DFT results

TiSi2C3 (I-4m2), +2% biaxial strain in the (001) plane by PET-OMat-S (machine-learned potential) -> E_strain 8.706 meV atom⁻¹, ⟨σ∥⟩ (tension positive) 5.933 GPa
Pt2Al3 (P-3m1), +1.5% biaxial strain in the (0001) plane by GGA-PBEsol -> E_strain 6.686 meV atom⁻¹, ⟨σ∥⟩ (tension positive) 4.484 GPa
w-BN, +1.5% shear strain between [1-100] and [0001] by PET-OMAD-S (machine-learned potential) -> E_strain 1.277 meV atom⁻¹, shear stress τ 4.662 GPa
γ-MoC (P-6m2), +0.75% uniaxial strain along [11-20] by PET-OMat-S (machine-learned potential) -> E_strain 0.833 meV atom⁻¹, σ_uniaxial (tensile > 0) 3.690 GPa
cubic antiperovskite Na3OCl, +1% biaxial strain in the (001) plane by PET-MAD-S 1.6 (machine-learned potential) -> E_strain 0.917 meV atom⁻¹, ⟨σ∥⟩ (tension positive) 0.818 GPa
rutile SnO2 (P42/mnm), -1% biaxial strain in the (001) plane by revTPSS -> E_strain 3.040 meV atom⁻¹, ⟨σ∥⟩ (tension positive) -2.963 GPa
wurtzite BP (P63mc), +1% biaxial strain in the (0001) plane by GGA-PBEsol -> E_strain 3.282 meV atom⁻¹, ⟨σ∥⟩ (tension positive) 4.528 GPa
Ta (Im-3m), +0.5% biaxial strain in the (001) plane by CHGNet 0.3.0 (machine-learned potential) -> E_strain 0.322 meV atom⁻¹, ⟨σ∥⟩ (tension positive) 0.569 GPa
zinc blende ZnO, -3% biaxial strain in the (111) plane by Tersoff (force field) -> E_strain 15.21 meV atom⁻¹, ⟨σ∥⟩ (tension positive) -6.822 GPa
α-LiAlO2 (R-3m), -4.5% uniaxial strain along [0001], other dimensions held by GGA-PBEsol -> E_strain 14.05 meV atom⁻¹, σ_uniaxial (tensile > 0) -12.70 GPa
zinc blende InP (F-43m), +1.5% biaxial strain in the (111) plane by Vashishta (force field) -> E_strain 4.533 meV atom⁻¹, ⟨σ∥⟩ (tension positive) 1.876 GPa
C (Fd-3m), +2% biaxial strain in the (001) plane, other dimensions held by PET-MAD-S 1.6 (machine-learned potential) -> E_strain 14.95 meV atom⁻¹, ⟨σ∥⟩ (tension positive) 20.72 GPa
wurtzite InN, -0.5% uniaxial strain along [0001] by GFN1-xTB (tight binding) -> E_strain 0.135 meV atom⁻¹, σ_uniaxial (tensile > 0) -0.509 GPa
AlBN2 (R3m), -0.5% uniaxial strain along [0001] by GGA-PBEsol -> E_strain 0.439 meV atom⁻¹, σ_uniaxial (tensile > 0) -3.220 GPa
Zn2STe (P3m1), +2% biaxial strain in the (0001) plane by Stillinger-Weber (force field) -> E_strain 11.19 meV atom⁻¹, ⟨σ∥⟩ (tension positive) 3.483 GPa
AlB2-type TaB2 (P6/mmm), +1.8% shear strain between [1-100] and [0001] by MACE-MPA-0 (machine-learned potential) -> E_strain 2.683 meV atom⁻¹, shear stress τ 5.174 GPa
zinc-blende BeSe (F-43m), +1.2% uniaxial strain along [110] by GGA-PBE -> E_strain 1.057 meV atom⁻¹, σ_uniaxial (tensile > 0) 1.583 GPa
LiZnN (F-43m), +3% biaxial strain in the (111) plane by LDA -> E_strain 14.11 meV atom⁻¹, ⟨σ∥⟩ (tension positive) 7.792 GPa
2H-SiC, +2.4% uniaxial strain along [0001] by GGA-PBEsol -> E_strain 9.624 meV atom⁻¹, σ_uniaxial (tensile > 0) 12.32 GPa
NaZnAs (P4/nmm), -0.75% biaxial strain in the (001) plane by PET-MAD-S 1.6+D3(BJ) (machine-learned potential) -> E_strain 0.755 meV atom⁻¹, ⟨σ∥⟩ (tension positive) -0.854 GPa
galena (PbS) (Fm-3m), +1.2% biaxial strain in the (001) plane by r²SCAN -> E_strain 3.340 meV atom⁻¹, ⟨σ∥⟩ (tension positive) 1.678 GPa
CrB-type NbB, +3.38% shear strain between [010] and [001] by PET-OMat-S (machine-learned potential) -> E_strain 6.951 meV atom⁻¹, shear stress τ 5.704 GPa
zinc blende GaAs, +1.5% shear strain between [110] and [001] by PBE+D3 -> E_strain 0.917 meV atom⁻¹, shear stress τ 0.810 GPa
sphalerite-type CdTe, +1.5% biaxial strain in the (001) plane, other dimensions held by GGA-PBEsol -> E_strain 3.524 meV atom⁻¹, ⟨σ∥⟩ (tension positive) 1.243 GPa